DFT results

compound  symmetry  case  theory  remark  result
Co₃Pd₃Ni  R3m, #160  (112̄0) surface, 3.9 Å film  DFT (r2SCAN)  -  surface energy γ 1.94 J/m2
Ca₂GeS₄  P2₁, #4  selenium incorporated on the sulfur sublattice (SeS) (site 3 of 4), 1 in 16  BEEF-vdW  doubtful: it includes the strain energy of another functional's geometry  substitution energy 0.38 eV
MoSeTe  P6₃mc, #186  2D sheet, 2 layers  rev-vdW-DF2  doubtful  ionization energy 4.45 eV
Y₂Ni₃MnGe₄  C222, #21  -  DFT (r2SCAN)  not the ground state  cell length a 5.703 Å; b-axis length 5.712 Å; lattice constant c 10.01 Å
TiNi₃Zn₂  P3̄m1, #164  (101̄0) surface, 3.5 Å film  hybrid DFT (HSE06)  doubtful: it includes the strain energy of another functional's geometry  surface energy γ 1.86 J/m2
BaSc₂S₃  P3̄m1, #164  (112̄0) surface, 5.7 Å film  optB88-vdW  -  surface energy γ 0.92 J/m2
CsZnAs  P-6m2  (11-20) surface, 8.4 Å film  r²SCAN+SOC  -  ionization energy 3.38 eV
triclinic CaGe₂O₅  -  arsenic incorporated on the oxygen sublattice (AsO) (site 1 of 5), 1 in 20  hybrid DFT (HSE06)  doubtful: it includes the strain energy of another functional's geometry  substitution energy 6.91 eV
Rh14CuAl  P4/mmm  neutral Rh vacancy (site 3 of 5), 32-atom cell  DFT (PBEsol)  -  electronic density of states near the Fermi level (within about 0.4 eV) 1.296 states/eV per atom
SnSiTe₃  P3̄1m, #162  -  rMS-RPBEl  -  calculated band gap 0.00 eV
Al₃PAsSb  C222₁, #20  -  DFT (r2SCAN)  -  m_h* (harmonic average over directions) 0.331 m_0
Ni₄Zn  I4/m, #87  -  DFT (PBEsol)  -  atomic volume 10.8 Å3/atom
La2Zr2O7  Fd-3m  Lu substituting for Zr, 1 in 8  r²SCAN+D3(BJ)-ATM  -  total spin magnetic moment of the cell 1 μ_B; largest local spin magnetic moment μ_spin 0.109 μ_B
Mo₂C  Pbcn, #60  chlorine incorporated on the carbon sublattice (ClC), 1 in 8  rMGGAC  -  electronic density of states near the Fermi level (within about 0.4 eV) 0.577 states/eV per atom
Mn6ZnGeN2  P4/mmm  Co substituting for Zn, 1 in 4  DFT (r2SCAN)  doubtful  electronic density of states near the Fermi level (within about 0.4 eV) 0.453 states/eV per atom; spin polarisation of the electronic states near the Fermi level -42.04 %; total spin magnetic moment of the cell 59.34 μ_B; largest local spin magnetic moment μ_spin 3.358 μ_B
InGa2As3  P-4m2  neutral In-on-Ga antisite (site 2 of 3), 24-atom cell  hybrid DFT (HSE06)  -  calculated largest gap near E_F 0.897 eV; calculated E_LUMO − E_HOMO 0.897 eV
Cs₂RbGaF₆  Fm3̄m, #225  (110) surface, 12.9 Å film  r²SCAN+rVV10+SOC  -  calculated band gap 6.03 eV
Mn2CoCuZn4  Pmmm  -  DFT (PBEsol)  -  cell length a 2.650 Å; b-axis length 3.525 Å; lattice constant c 5.295 Å; density 8.290 g/cm3; mean distance to the closest neighbouring atom 2.559 Å; average distance between Co and its 12 nearest neighbours 2.580 Å
Be₂HgZnSeTe₃  Pmm2, #25  -  DFT (PBEsol)  -  density 6.197 g/cm3; mean distance to the closest neighbouring atom 2.431 Å; cell length a 4.119 Å; b-axis length 8.178 Å; lattice constant c 5.933 Å; average distance between Hg and its 4 nearest neighbours 2.713 Å
Sc3GaAlN5  Imm2  -  DFT (r2SCAN)  -  average electron effective mass 0.38 m_0
HfTaCN  P3m1, #156  (112̄0) surface, 4.6 Å film  EV93  -  electronic density of states near the Fermi level (within about 0.2 eV) 0.717 states/eV per atom
MgSc₅Pt₄  P4/mmm, #123  neutral magnesium monovacancy (VMg), 40-atom cell  DFT (r2SCAN)  -  electronic density of states near the Fermi level (within about 0.4 eV) 0.643 states/eV per atom
Sc₄WRu₅  P4/mmm, #123  -  hybrid DFT (HSE06)  -  electronic density of states near the Fermi level (within about 0.2 eV) 0.348 states/eV per atom
Pd₄AuSn  C2/m, #12  -  DFT (r2SCAN)  -  cell length a 8.861 Å; b-axis length 3.941 Å; lattice constant c 5.812 Å; density 12.76 g/cm3; mean distance to the closest neighbouring atom 2.792 Å; cell angle beta (conventional cell) 108.0 °
Pt₃NiCuAl₇  Amm2, #38  -  r²SCAN+SOC  -  electronic density of states near the Fermi level (within about 0.4 eV) 0.357 states/eV per atom
CaVB₄  P6/mmm, #191  (112̄0) surface, 4.5 Å film  PET-MAD-S 1.6 (machine-learned potential)  -  surface energy γ 2.38 J/m2
Po₃Bi₂  R3̄m, #166  -  PET-MAD-S 1.6+D3(BJ) (machine-learned potential)  -  minimum optical phonon frequency ω_min at the Γ point (imaginary modes negative) 32.90 cm^-1
Hf₂Al  I4/mcm, #140  (100) surface, 16.9 Å film  DFT (r2SCAN)  -  work function 3.25 eV
MgMn2F6  R-3  (0001) surface, 15.2 Å film  DFT (r2SCAN)  doubtful: the cell's symmetry or starting geometry may have kept it from a lower structure  EA 4.13 eV
Ru₃Ir₂Co  P3̄m1, #164  (101̄0) surface, 4.6 Å film  DFT (PBEsol)  -  electronic density of states near the Fermi level (within about 0.2 eV) 1.560 states/eV per atom; spin polarisation of the electronic states near the Fermi level 6.76 %; largest local spin magnetic moment μ_spin 1.542 μ_B
AgSbS  Pnma  P substituting for S, 1 in 8  hybrid DFT (HSE06)  -  substitution energy 1.41 eV
Bi2O2Se  C2/c  (100) surface, 4.1 Å film  hybrid DFT (HSE06)  -  calculated minimum direct band gap 2.736 eV